DFT results

| compound | symmetry | theory | shear modulus of elasticity [GPa] | E [GPa] |
|---|---|---|---|---|
| Li<sub>5</sub>GeP<sub>3</sub> | C2/c | r2SCAN | 33 | 77 |
| TaSn<sub>2</sub> | P6<sub>2</sub>22 | r2SCAN | 75 | 188 |